## HfO2(-111) (monoclinic, fluorinated surface, 18.3 F/nm²), etch step HBr(g) → Br (on 1 Hf) + H (on 1 O), with the surface's Hf-F and Hf-F formed, and O-Hf and Hf-F parted (HBr splitting its H-Br bond, starting over Hf and O), simulation cell with a 1.31 nm² cross-section parallel to the surface
r²SCAN+rVV10 results
remark: the saddle covers only a later part of the step; the surface is metastable, as it has a lower form
Bader charge of the reacting O atom at the transition state: -1.30 e
Bader charge of the reacting Hf atom at the transition state: 2.77 e
Bader charge of the reacting Br atom at the transition state: -0.44 e
Bader charge of the reacting H atom at the transition state: 0.48 e

## bare Cu2O(111), reaction AlMe3 → AlMe2* + Me* (dissociative adsorption), calculated in a cell of 1.24 square nanometers
r²SCAN+rVV10 results
remark: the reference surface relaxed to a lower form; the saddle covers only part of the step; charges from the smooth valence density
Bader charge of the reacting O atom at the transition state: -1.10 e
Bader charge of the reacting Cu atom at the transition state: 0.42 e
Bader charge of the reacting Al atom at the transition state: 2.34 e
Bader charge of the reacting C atom at the transition state: -0.38 e

## α-cristobalite SiO2(101) with 4.9 single silanols per nm², reaction Zn-O-H* + ZrCl4 → Zn-O-ZrCl3* + HCl (next cycle's ligand exchange; following O-H* + ZnMe2 → O-ZnMe* + CH4 and then O-ZnMe* + H2O → O-Zn(OH)* + CH4; the grafted Zn is bonded to one O and one OH of the surface), 1.63 nm² cell
r²SCAN+rVV10 results
remark: charges from the smooth valence density
Bader charge of the reacting O atom at the transition state: -1.19 e
Bader charge of the reacting H atom at the transition state: 0.47 e
Bader charge of the reacting Zr atom at the transition state: 2.42 e
Bader charge of the reacting Cl atom at the transition state: -0.51 e

## clean a-Al2O3, ligand transfer O* + NbCl5 → O-NbCl4* + Cl*, which hands Cl to a top Al atom (originally bonded to 3 O), simulation cell with a 1.11 nm² cross-section parallel to the surface
r²SCAN+rVV10 results
remark: one patch of a glass that a learned potential made
Bader charge of the reacting O atom at the transition state: -1.67 e
Bader charge of the reacting Al atom at the transition state: 2.56 e
Bader charge of the reacting Nb atom at the transition state: 2.50 e
Bader charge of the reacting Cl atom at the transition state: -0.81 e